Computed values

BaSrGa6AlIn [Imm2] was studied in PET-OMat-S (machine-learned potential), where its bulk modulus equals 45 GPa. the Cs2HgF4 (001) surface [I4/mmm] (7.1 Å thick) was studied in r2SCAN, where its surface energy equals 0.15 J/m2. Niobium on the zirconium site in Zr3InC [Pm-3m] (dopant: Nb, 16.7%) was studied in TM, where its density of states within about 0.4 eV of the Fermi level equals 0.603 states/eV per atom. TiNi2Si6 [C2/m] was studied in LDA, where its density of states within about 0.4 eV of the Fermi level equals 0.439 states/eV per atom. Within r²SCAN+D4, indium on the selenium site in SeO2 [P212121] (sublattice concentration 1/8) is found to have a net spin moment of the cell of 1 μB and a largest spin moment on one atom of 0.210 μB. Within SevenNet-l3i5 (machine-learned potential), Cd4FeOTe3Se [P1] is found to have a shear modulus (Hill average) of 10.18 GPa, a Young's modulus (Hill average) of 28.04 GPa, a highest zone-centre vibration of the computed cell of 323.9 cm⁻¹, an energy of mixing from Cd4FeOSe4 and Cd4FeOTe4 in the I-4 structure of 4.092 meV/atom, a Poisson's ratio (Hill average) of 0.378 and a longitudinal speed of sound in a polycrystal of 3.014 km/s. Within r2SCAN, the D024 ZrPt3 (0001) surface (20.8 Å thick) (remark: doubtful: the differences between the cells may be largely numerical noise or rounding) is found to have a work function of 4.97 eV. Lead on the bismuth site in Ca2BiAs [P4/mmm] (sublattice concentration 1/8) was studied in r2SCAN, where its substitution energy equals 0.33 eV. Within LDA, a neutral sulfur vacancy defect (next to 2 Mo and 1 V) in a sheet of VMoNbS6 (supercell of 27 atoms) is found to have a work function of 5.95 eV. Neutral antisite iridium on the titanium sublattice in TiIrO4 [Pmn21] (supercell of 48 atoms) was studied in HISS, where its density of states within about 0.4 eV of the Fermi level equals 0.217 states/eV per atom. Within r²SCAN+rVV10, a neutral strontium vacancy defect in SrMnSn [P4/nmm] (24-atom supercell, referenced to the pure elements) (remark: doubtful: it includes the strain energy of another functional's geometry) is found to have a formation energy of 3.07 eV. Within r²SCAN+D3(BJ), Ag3ICl2Br6 [C2/m] (remark: doubtful: it includes the strain energy of another functional's geometry) is found to have an energy of mixing from AgIBr2 and AgClBr2 in the C2/m structure of 5.445 meV/atom. The (010) surface of Zn3SSe2 [Cc] (5.9 Å film) was studied in HISS, where its calculated band gap equals 3.47 eV. A neutral silver vacancy defect in AgF [P63/mmc] (fluorine-rich, 36 atoms/cell) was studied in r2SCAN, where its formation energy equals -1.13 eV. A thin film exposing the (100) face of Fe2CoPdNi2 (thickness ≈ 11 Å, indices referred to the ordered cell) was studied in BLYP, where its magnetic moment equals 1.48 μB/atom. Nb6SnPb [Pm-3] was studied in r2SCAN, where its calculated band gap equals 0.00 eV. Within PBEsol, a neutral vanadium vacancy defect (6-fold site) in V3Ni4Si4 [Immm] (supercell of 33 atoms) is found to have a mean outward shift of the defect site's first shell of neighbours of -0.092 Å and a largest shift of a host atom of 0.132 Å. CeSeF [P4/nmm] was studied in PBEsol, where its volume equals 18.9 Å³/atom. Within PBEsol+D3, a freestanding sheet of ordered Ga0.5Al0.5Se0.5S0.5 [P3m1] (4-layer-thick film) is found to have a calculated smallest direct gap of 1.062 eV. Within vdW-DF3-opt1, the (010) surface of CdSbO2Cl [P21/m] (8.0 Å film) (remark: doubtful: it includes the strain energy of another functional's geometry) is found to have a surface energy of 0.59 J/m2. Within r²SCAN+SOC, a neutral antimony vacancy defect in BaIn2Sb [P4mm] (32-atom supercell, referenced to the pure elements) (remark: doubtful: it includes the strain energy of another functional's geometry) is found to have a formation energy of 1.90 eV. NiRh3Ag2Cu6 [I4mm] was studied in r2SCAN, where its magnetic moment equals 0.27 μB/atom. Antimony on the tellurium site (next to 4 Hg) in ordered Cd0.2Hg0.8Te [I-4] (sublattice concentration 1/15) was studied in MS-PBEl (remark: doubtful: it includes the strain energy of another functional's geometry), where its substitution energy equals 0.86 eV. A neutral selenium vacancy defect (site 5 of 5) in a sheet of TiSn4Se10 (supercell of 30 atoms) was studied in vdW-DF3-opt1, where its work function equals 5.34 eV.